Calculated properties

We ran DD-r2SCANH with spin-orbit coupling on tetragonal Ba3ZnON2 (space group P4/mmm) and found that its excess of the least direct gap over the band gap by DD-r2SCANH is 0.00 eV.
When HgGa2Se3 (space group C2/m) is calculated with DD-r2SCANH with spin-orbit coupling, the excess of the least direct gap over the band gap by DD-r2SCANH is 0.26 eV.
We ran DD-r2SCANH with spin-orbit coupling on orthorhombic ordered Sn0.75Si0.25O2 (space group Immm) and found that its excess of the least direct gap over the band gap by DD-r2SCANH is 0.00 eV.
When tetragonal Ba3Hf2O7 (space group I4/mmm) is calculated with DD-r2SCANH with spin-orbit coupling, the excess of the least direct gap over the band gap by DD-r2SCANH is 0.05 eV.
We ran DD-r2SCANH on monoclinic Ca2Ni3O8 (space group C2/m) and found that its excess of the least direct gap over the band gap by DD-r2SCANH is 0.26 eV.
When tetragonal Ga2SiTe (space group I-42d) is calculated with DD-r2SCANH with spin-orbit coupling, the excess of the least direct gap over the band gap by DD-r2SCANH is 0.14 eV.
When monoclinic Na2NdP5O15 (space group Cc) is calculated with DD-r2SCANH (remark: 4f levels left out), the excess of the least direct gap over the band gap by DD-r2SCANH is 0.07 eV.
When Cu2SO4 (space group Fddd) is calculated with DD-r2SCANH with spin-orbit coupling, the excess of the least direct gap over the band gap by DD-r2SCANH is 0.05 eV.